First-principles data

Task: estimate the r2SCAN molecular dynamics result for one impact of a neutral 25 eV He atom on fluorinated monoclinic HfO2(-111) at a coverage of 18.3 F nm⁻² (vertical incidence, aimed 0.1 Å from the highest Hf, line passing 0.54 Å from an F at z = +1.8 Å and 0.10 Å from an Hf at z = 0 (z up from the top), slab 0 K, depth below the host's top atom, negative above) (remark: one trajectory, not a mean).
Answer: kinetic energy of the slab (at 11.7 fs) 6.15 eV, kinetic energy of the slab (at 13.9 fs) 5.98 eV, kinetic energy of the slab (at 22.7 fs) 4.43 eV, kinetic energy of the slab (at 31.9 fs) 2.84 eV, kinetic energy of the slab (at 38.7 fs) 4.17 eV and kinetic energy of the slab (at 47.6 fs) 3.68 eV

Q: What does DFT (LDA) give for antipolar orthorhombic (Pbca) ZrO2 doped with 6.25 cat.% Sn (coherent with the (111) plane of the polar phase at +2% biaxial strain, in its own most stable orientation, one SQS supercell (Zr30Sn2O64)) (remark: not checked against measurements)?
A: The theoretical band gap (counting any defect levels) is 3.44 eV.

Q: What does RPBE ΔSCF on r2SCAN+rVV10 geometries give for an N atom (bonded to 2 C and Hf; one of 2 alike) of intact adsorbed Hf(NEtMe)4 on clean (001)-oriented C54 TiSi2 surface (surface coverage 0.64 nm⁻²) (remark: not checked against measurements; the thin slab distorts; the surface is metastable, as it has a lower form; the hole is probably overscreened in this small cell; a charge-transfer final state, so the main line may lie higher)?
A: The core-level N 1s binding-energy shift (relative to N bonded to 2 C and Hf in gaseous Hf(NEtMe)4, after adding the adsorbate-free surface's work function) is -0.82 eV.

Q: What does HSE06 ΔSCF on r2SCAN+rVV10 geometries give for a C atom (in C3H9Si; bonded to 3 H and Si; one of 3 alike) of reacted SiMe3Cl (split into C3H9FSi (with F from the slab, with no bond to the surface) and Cl (on Ga)) on GaN(10-10), with one F on each top Ga and one H on each top N (surface coverage 1.01 nm⁻²) (remark: its lab check passed, but had no case like this; other products may be lower)?
A: The core-level C 1s binding energy (from the vacuum level of the adsorbate-free surface, calibrated to one measured line) is 289.95 eV.

Task: estimate the rev-vdW-DF2 result for the reaction AlH(CH3)2* → Al(CH3)2* + H* on Al-terminated θ-CuAl2(001) precovered with 2.2 dmap per nm² (1.83 nm² cell, dmap: 1-dimethylamino-2-propoxide) (remark: this method puts whole depositions too far uphill; the layer rearranges into a higher form than its reference, and a lower one may exist; the surface itself rearranges).
Answer: reaction energy (each species adsorbed separately) 0.13 eV

Q: What does RPBE//r2SCAN+rVV10 give for the ligand transfer F* + BBr3 → Br* + BFBr2, which hands Br to a top Sc atom (originally bonded to 5 F) on ScF3(100) at its fivefold site (A = 1.62 nm² per surface cell) (remark: not checked against measurements)?
A: The energy of the most strongly bound state found (relative to the separated reactants) is -0.64 eV and the reaction energy (from the most strongly bound state found to the separated products) is 0.31 eV.

Q: What does r2SCAN+rVV10 give for the band of the antisymmetric deformation of CH3 bonded to C (8 modes per cell) at the reacting site after the step SiH3(NiPr2) → SiH3* + NiPr2* on pristine Mo(110) (A_cell = 1.1 nm²) (remark: such values missed their lab check in r2SCAN+rVV10; the product may have lower forms)?
A: The harmonic wavenumber (intensity-weighted mean) is 1478 cm-1 and the harmonic wavenumber with D in place of H is 1066 cm-1.

Q: What does HSE06 on r2SCAN geometries give for an O atom (bonded to 3 Ga; 2.79 Å from the defect) at an O vacancy (charge 0; the missing O was bonded to 2 Ga and 1 Zn; nearest metals Ga at 1.6 Å, Ga at 1.6 Å, Zn at 2.3 Å, Ga at 2.9 Å and Ga at 3.2 Å) in amorphous Ga-Zn oxide (Ga:Zn = 5:1) (remark: such values missed their lab check; a learned potential made the glass)?
A: The quadrupole coupling C_Q of ¹⁷O is 5.65 MHz.

Q: What does DFT-HSE06 give for the O_P-O_P complex in indium phosphide (q = +1, S = 1/2, approximate Cs symmetry) (remark: this charge is never the stable one)?
A: The net spin on all the In atoms is 0.47 electrons, the net spin on all the O atoms is 0.14 electrons and the net spin on all the P atoms is 0.39 electrons.

Q: What does RPBE give for Sn transport along the (11-22)/[1-100] symmetric tilt grain boundary in hexagonal close-packed Ru (remark: the same calculation in r2SCAN missed its lab check)?
A: The energy of the substitutional Sn above the most stable state of Sn there is 0.00 eV and the energy of the pair of substitutional Sn and a vacancy on Ru sites above the most stable state of Sn there is 1.65 eV.

Task: estimate the RPBE result for diffusion of the Ru vacancy along the coincidence interface of RuAl(110) with O-terminated α-quartz SiO2(0001) (10:6 lattice match, 0° rotation, strains of 1.1% and -1% in SiO2) (remark: the same calculation in r2SCAN missed its lab check; an idealized interface; not relaxed in its magnetic state; may depend on the cell's width; the interface was relaxed in a higher electronic state).
Answer: migration barrier (along [1-10]) 2.52 eV, migration barrier in the easiest direction minus the bulk's 0.56 eV and migration barrier in the easiest direction minus the bulk's, plus the segregation energy -2.10 eV

Q: What does G0W0@ωB97X-D3(BJ)//ωB97X-D3(BJ) give for gaseous TaCl2(NH2) (name: amidodichlorotantalum) (remark: not checked against measurements; a ground state's spin is unsure; spin-contaminated)?
A: The binding energy of occupied level 7 (counted from the highest, with levels of like energy grouped) is 17.3 eV, the binding energy of occupied level 8 (counted from the highest, with levels of like energy grouped) is 24.7 eV and the binding energy of occupied level 9 (counted from the highest, with levels of like energy grouped) is 26.7 eV.

Q: What does DFT-HSE06 give for B on Si's site with added H near the interface of SiO2 on Si(001) (model 3) (1.8 Å into the Si from interface 1) (remark: one site in one model; the passivant doesn't stay bonded at the defect; its depth differs with its charge; this method missed its lab check)?
A: The isotropic B-11 hyperfine coupling of the atom with the most spin (charge state -1) is 45.6 MHz.

Task: estimate the DFT-HSE06 result for the Br_F defect in orthorhombic yttrium fluoride (site 4c, coordination Y ×3, F ×8, d_avg = 2.63 Å, μ_i = μ_i(pure element)) (remark: not checked against measurements).
Answer: formation energy with Fermi level in mid gap 5.26 eV, most stable charge with Fermi level in mid gap 0.00 e, formation energy with Fermi level at valence band top (charge +4) -2.83 eV, formation energy with Fermi level at valence band top (charge +2) 0.18 eV, formation energy with Fermi level at valence band top (charge +1) 2.64 eV and formation energy with Fermi level at valence band top (charge 0) 5.26 eV

Task: estimate the r2SCAN+rVV10 result for a single Y adatom supported on a WS2 monolayer sheet.
Answer: distance to the nearest S atom (at the easiest hop's saddle) 2.51 Å, height above the clean surface's outermost atom (at the easiest hop's saddle) 1.79 Å, Bader charge (at the easiest hop's saddle) 1.24 e and magnitude of its Hirshfeld spin moment (at the easiest hop's saddle) 1.22 μB

Q: What does ωB97M-V/SMD//B3LYP-D4 give for the aqueous cleavage of the Si-O bond of SiF3-OAl(OH)3⁻ (a cluster model of a silicate of Al) by OH⁻ (3 further explicit waters, etchant at 1 mol/L, associative path) (remark: this method missed its lab check; the change with temperature is unreliable; continuum solvation is poor at so high a charge; the metal has fewer neighbors than in many solids, so may react far more easily than its film; the metal may hold too few waters; forms with a further bridge, which can be much lower, were left out)?
A: The Gibbs energy barrier at 80 °C (largest rise from the reactants or any minimum reached first) is 67.6 kJ/mol and the log10 of the Eyring rate per bond in s⁻¹ (80 °C, 1 mol/L of etchant) is 2.9.